First-principles data

When orthorhombic Sn5La (Immm) is calculated with DFT (r2SCAN), the single-crystal elastic constant C11 is 95.5 GPa, the single-crystal elastic constant C12 is 28.5 GPa, the single-crystal elastic constant C13 is 56.6 GPa, the single-crystal elastic constant C22 is 117 GPa, the single-crystal elastic constant C23 is 22.2 GPa and the single-crystal elastic constant C33 is 77.7 GPa.

We ran DFT (r2SCAN) on tetragonal Nb2TaGe2 (P4/mbm) and found that its single-crystal elastic constant C11 is 293 GPa, its single-crystal elastic constant C12 is 171 GPa, its single-crystal elastic constant C13 is 132 GPa, its single-crystal elastic constant C33 is 283 GPa, its single-crystal elastic constant C44 is 121 GPa and its single-crystal elastic constant C66 is 105 GPa.

When C12H9Ag3As2N2O12 (P-1) is calculated with r2SCAN+rVV10, the single-crystal elastic constant C45 is 3.0 GPa, the single-crystal elastic constant C46 is 1.5 GPa and the single-crystal elastic constant C56 is -0.4 GPa.

We ran r2SCAN+rVV10 on monoclinic C8H8BF2LiN2O4 (P2_1/m) and found that its single-crystal elastic constant C46 is 1.9 GPa.

We ran DFT (r2SCAN) on La4RuIn (F-43m) and found that its single-crystal elastic constant C11 is 74.6 GPa, its single-crystal elastic constant C12 is 39.7 GPa and its single-crystal elastic constant C44 is 18.9 GPa.

When monoclinic GaBiSe3 (P2_1/m) is calculated with r2SCAN+rVV10 (remark: elastically unstable), the single-crystal elastic constant C11 is 45.9 GPa, the single-crystal elastic constant C12 is 10.1 GPa, the single-crystal elastic constant C13 is 9.2 GPa, the single-crystal elastic constant C22 is 65.1 GPa, the single-crystal elastic constant C23 is 14.0 GPa and the single-crystal elastic constant C33 is 43.7 GPa.

When C12H16BN6NaS3 (P-1) is calculated with r2SCAN+rVV10, the single-crystal elastic constant C45 is 1.9 GPa, the single-crystal elastic constant C46 is 0.9 GPa and the single-crystal elastic constant C56 is 0.1 GPa.

We ran DFT (r2SCAN) on KEu2CuS6 (Fddd) and found that its single-crystal elastic constant C11 is 61.0 GPa, its single-crystal elastic constant C12 is 6.9 GPa, its single-crystal elastic constant C13 is 17.6 GPa, its single-crystal elastic constant C22 is 66.0 GPa, its single-crystal elastic constant C23 is 12.9 GPa and its single-crystal elastic constant C33 is 35.7 GPa.